First-principles data

Calculations on P replacing Hf (P(Hf)) in m-HfO2 (spin magnetic moments of 0 and 1 μB in charge states +1 and 0, respectively, metastable in charge state +1) with hybrid DFT (HSE06) (remark: one charge is never the lowest (negative U)) yield a mass-weighted structural difference ΔQ = (Σ m_i ΔR_i²)^½ between charge states +1 and 0 of 6.59 amu^½ Å and a largest single-atom relaxation between charge states +1 and 0 of 0.80 Å.